Simulation summary

According to HSE06, AgBF5 (space group P4/n) has a theoretical band gap of 0.00 eV. At the r²SCAN level, GaInNi12MoV (space group I4mm) shows a density of states within about 0.4 eV of the Fermi level of 0.737 states/eV per atom and an energy of mixing from VMoNi12In2 and VMoNi12Ga2 in the I4/mmm structure of 8.311 meV/atom. According to vdW-DF2, the (110) surface of Pt3Cu (space group P4/mmm) (3.9 Å film) (remark: doubtful: it includes the strain energy of another functional's geometry) has a surface energy of 1.24 J/m². At the HSE06 level, MoNb2Hf (space group F-43m) shows a density of states within about 0.4 eV of the Fermi level of 1.177 states/eV per atom. At the PET-MAD-S 1.6 (machine-learned potential) level, a (110)-oriented surface of AuPtTi (space group I4mm) (9.4 Å film) shows a surface energy of 1.48 J/m². At the PBEsol+DMFT level, a neutral missing oxygen atom (3-fold site) in beta-FeLiPO4 (28-atom cell) shows a largest lasting moment of a d shell in the paramagnet of 3.884 μB and a largest instantaneous moment of a d shell of 3.900 μB. According to PBEsol, Sn3GeSi9C (space group Cm) has a shear modulus (Hill average) of 48.83 GPa, a Young's modulus (Hill average) of 121.3 GPa, a highest zone-centre vibration of the computed cell of 690.7 cm⁻¹, an energy of mixing from Ge4Si9C and Sn4Si9C in the Cm structure of 7.550 meV/atom, a Poisson's ratio (Hill average) of 0.243 and a longitudinal speed of sound in a polycrystal of 6.035 km/s. At the PBEsol level, Ga3Al3Cu2Fe4 (space group I4/mmm) shows a formation energy of -0.21 eV per atom. At the HSE06 level, a substitutional tantalum impurity at the arsenic site in Cu3AsS4 (space group P-43m) (1 in 4) (remark: doubtful: the average over energy may be far from the value at the Fermi level itself, and can even change the other way) shows a density of states within about 0.4 eV of the Fermi level of 0.069 states/eV per atom. According to r2SCAN+SOC, Al substituting for Zr (site 2 of 2) in Zr2Ta2WC5 (space group Cm) (1 in 6) has a density of states within about 0.4 eV of the Fermi level of 0.266 states/eV per atom. According to HSE06, W4CoCuAl10 (space group P4/mmm) has a density of states within about 0.4 eV of the Fermi level of 0.111 states/eV per atom, a spin polarisation near the Fermi level of -11.27 % and a largest spin moment on one atom of 2.000 μB. At the r2SCAN+rVV10 level, a sheet of SnPS3 (space group R-3) (3 layers) shows a hole mass (harmonic mean over directions) of 0.557 m_e. According to r²SCAN, a (10-10)-oriented surface of Al3Rh2 (space group P-3m1) (10.8 Å film) has a work function of 4.45 eV. At the MACE-MPA-0 (machine-learned potential) level, FeNb8 (space group Fmmm) shows a shear modulus (Hill average) of 31.00 GPa, a Young's modulus (Hill average) of 87.98 GPa, a Poisson's ratio (Hill average) of 0.419, a longitudinal speed of sound in a polycrystal of 5.130 km/s, a transverse speed of sound in a polycrystal of 1.917 km/s and an elastic Debye temperature of 249.6 K. According to HSE06, a substitutional germanium impurity at the antimony site in PtBa6Sb2 (space group P31m) (1 in 6) has a substitution energy of 1.34 eV. According to SevenNet-0 (machine-learned potential), a substitutional phosphorus impurity at the arsenic site in Zr2ScAs (space group Cmcm) (1 in 6) has a substitution energy of -0.48 eV.